Computed values

formula  system  functional  remark  O 1s core-level shift (CLS) from the mean O binding energy in the pristine film [eV]
reduced-density amorphous InGaZnO4 (ρ = 4.75 g cm⁻³)  O atom (of a hydroxyl; neighbours Zn at 2.11 Å (which has 4 O), In at 2.24 Å (5 O), Zn at 2.25 Å (4 O); H at 0.975 Å; 0.98 Å from the defect) at interstitial H (charge +1; as a hydroxyl; nearest metals Zn at 2.4 Å, Zn at 2.4 Å, Ga at 2.7 Å, In at 2.9 Å and Zn at 3.4 Å)  r2SCAN ΔSCF  a learned potential made the glass; without the cell's charged background, about 0.2 eV higher per unit of positive charge  1.39